Mg-Ir-Ag-Al compound MgIrAgAl (F-43m, #216), cell parameters taken from MgIrRhAl
functional: MS2
average DOS within approximately ±0.2 eV of the Fermi level: 0.320 states/eV per atom
⟨vF⟩: 9.055 10⁵ m/s

Zr-Pb compound Zr3Pb (P6_3/mmc, #194)
functional: LDA
average DOS within approximately ±0.2 eV of the Fermi level: 0.818 states/eV per atom

Sc-Ag-Ga compound ScAgGa (P-6m2, #187), -0.75% axial strain in the [1-100] direction
functional: PBEsol
average DOS within approximately ±0.2 eV of the Fermi level: 0.726 states/eV per atom
⟨vF⟩: 4.314 10⁵ m/s
total energy per atom referenced to zero strain: 0.487 meV/atom
uniaxial tensile stress (negative in compression): -1.239 GPa

PtAgCu2 (P4mm)
functional: HSE06
average DOS within approximately ±0.2 eV of the Fermi level: 0.251 states/eV per atom
⟨vF⟩: 10.70 10⁵ m/s

copper hafnium phosphide (Cu2HfP2) (P-3m1, #164), under 8 GPa pressure
functional: r²SCAN-L
average DOS within approximately ±0.2 eV of the Fermi level: 0.107 states/eV per atom

niobium tungsten ruthenium carbide (NbW2RuC4) (Cmm2, #35)
functional: r2SCAN
average DOS within approximately ±0.2 eV of the Fermi level: 0.252 states/eV per atom

titanium zinc arsenide (Ti6ZnAs2) (P-62m, #189)
functional: HSE06
average DOS within approximately ±0.2 eV of the Fermi level: 0.539 states/eV per atom
Hill-averaged shear modulus GH: 80.68 GPa
E_Hill: 204.2 GPa
stiffness matrix element C11: 264.9 GPa
stiffness matrix element C12: 95.15 GPa
stiffness matrix element C13: 104.7 GPa

rock-salt TiC (Fm-3m, #225), +1.5% axial strain in the [001] direction
functional: TM
average DOS within approximately ±0.2 eV of the Fermi level: 0.144 states/eV per atom
direction-averaged Drude plasma frequency: 3.725 eV
Drude plasma frequency for light polarized in the basal plane: 3.700 eV
intraband plasma frequency ωp (E ∥ c): 3.774 eV
direction-averaged ρλ: 22.98 10⁻¹⁶ Ω m²
ab-plane ρ × λ: 23.38 10⁻¹⁶ Ω m²

Mg-Y-Zn compound MgY2Zn (P4/mmm, #123)
functional: LDA
average DOS within approximately ±0.2 eV of the Fermi level: 1.091 states/eV per atom
⟨vF⟩: 2.026 10⁵ m/s

Nb-Cu compound Nb3Cu2 (I4/mmm, #139), cell parameters taken from V3Cu2
functional: vdW-DF2
average DOS within approximately ±0.2 eV of the Fermi level: 0.609 states/eV per atom

niobium selenide (NbSe4) (P4/mcc, #124)
functional: r2SCAN
average DOS within approximately ±0.2 eV of the Fermi level: 0.249 states/eV per atom

titanium arsenide (Ti2As) (P4/nmm, #129)
functional: PBEsol
average DOS within approximately ±0.2 eV of the Fermi level: 0.708 states/eV per atom